First-principles data

Within HSE06, MoRu7 in P-6m2 (remark: doubtful: it includes the strain energy of another functional's geometry) is found to have a formation energy of 0.04 eV/atom.
intermetallic Co₈Au in I4/mmm, tetragonal was studied in HSE06 (remark: doubtful: it includes the strain energy of another functional's geometry), where its formation energy equals -0.01 eV/atom.
Within r²SCAN, intermetallic Pd₆InSn in P6̄m2, hexagonal is found to have a formation energy of -0.48 eV/atom.
Sc₂Sb₂Se₃S₃ in Pm, monoclinic was studied in r2SCAN+D3(BJ), where its formation energy equals -1.20 eV/atom.
intermetallic TaW₂Mo₈ in C2/m, monoclinic was studied in r2SCAN+SOC (remark: doubtful: it includes the strain energy of another functional's geometry), where its formation energy equals -0.05 eV/atom.
Nb4PdPt3Ge4 in Pm was studied in r²SCAN, where its formation energy equals -0.57 eV/atom.
Within N12, intermetallic La₂CrAl₃ in P6₃/mmc, hexagonal (remark: doubtful: it includes the strain energy of another functional's geometry) is found to have a formation energy of -0.29 eV/atom.
Within GGA-PBEsol, Ba₂Sc₂Au₂TeSe₅ in Pm, monoclinic is found to have a formation energy of -1.34 eV/atom.